First-principles data

Mo (No. 229), B_i-O_i defect pair, 3.54 Å pair in a 108-site cell, first shells of 6 Mo for B and 5 Mo for O, 1 host atom common to both; PBEsol on rescaled r²SCAN geometries (remark: not checked against measurements; the interaction reaches far, so further shells and periodic images may matter); binding energy of the complex (positive if association is favoured): 0.484 eV
Ru (No. 194), interstitial O paired with Ni substituting for Ru, 96-atom host supercell; PBEsol on rescaled r²SCAN geometries (remark: not checked against measurements); binding energy Eb in the most energetically favorable arrangement identified (positive values indicate attraction): 0.731 eV